Calculated properties

compound; system; theory; remark; adsorption energy of the reacted state relative to the gas-phase molecule (negative if exothermic) [eV]
C2H2 on Si(100)(2×1) with a single OH and a single H on each dimer, the OH groups aligned on one side of the row; coverage 0.85 per nm², reacted: 2 of its C on 1 Si, inserted into a surface bond, and in the surface 1 Si-Si bond opened; ωB97M-V//r2SCAN+rVV10; "not checked against measurements; other products may be lower"; -2.14